Simulation summary

ordered HgSe0.4Te0.6 (R3m, no. 160), +3% biaxial strain in the (001) plane | HSE06 | calculated band gap 0.20 eV
CaBi2SnO6 (R-3, no. 148), +1.5% biaxial strain in the (0001) plane | AM05 | volume 15.4 Å³ per atom
Rb2PtCl4 (rubidium tetrachloroplatinate) (P4/mmm, no. 123), on the lattice of Cs2PtCl4 | r2SCAN | lowest optical phonon at the zone centre (negative if imaginary) 45.76 cm⁻¹
CsLiH4SO5 (Cm, no. 8), -1.5% biaxial strain in the (001) plane | PBE | static dielectric constant 6.1
KYHf2Se6 (Amm2, no. 38) | MACE-MPA-0 (machine-learned potential) | formation energy -1.27 eV per atom
CaPbTe2 (P4/mmm, no. 123), +0.8% biaxial strain in the (001) plane | PBE (remark: doubtful) | mean electronic relative permittivity 15.26
YCl3 (yttrium chloride), atomically thin sheet | r2SCAN | ionization energy 8.76 eV
La3Ir8Ag (R3m), +1.5% biaxial strain in the (0001) plane | PET-MAD-S 1.6 (machine-learned potential) | energy relative to the unstrained cell 6.849 meV/atom | mean in-plane stress, positive in tension 3.830 GPa